{"compound": "MgZnTe₂", "space_group": "#115", "method": "HSE06", "calculated least direct gap [eV]": 2.47, "calculated band gap with spin-orbit coupling [eV]": 2.17, "density [g/cm³]": 4.57, "energy above competing phases [meV/atom]": 16}
{"compound": "spinel Y₂CdSe₄", "method": "r²SCAN", "net moment [μB/atom]": 0.00}
{"compound": "Co₂GaGe", "space_group": "#225", "method": "r²SCAN", "energy of the cheapest swap of two unlike atoms [eV]": -0.02}
{"compound": "HoNiGe", "space_group": "#62", "method": "r²SCAN", "volume [Å³/atom]": 17.3}
{"compound": "AgInS2", "space_group": "Pna21", "method": "r²SCAN+rVV10", "shear modulus [GPa]": 14, "Young's modulus [GPa]": 38}
{"compound": "(112) Nb₂Cu₂Ga₃ surface", "space_group": "#63", "method": "r²SCAN", "surface energy [J/m2]": 1.64}
{"compound": "Sm3Pt8Ge3", "space_group": "C2/m", "system": "(20-1) surface", "method": "BEEF-vdW, on RPBE's structures", "adsorption energy of O by BEEF-vdW [eV]": -0.68, "adsorption energy of CO by BEEF-vdW [eV]": -0.64, "adsorption energy of O less that of CO by BEEF-vdW [eV]": -0.04}
{"compound": "Mg₄TeSe₃", "space_group": "#160", "method": "r²SCAN+rVV10", "shear modulus [GPa]": 16, "Young's modulus [GPa]": 43}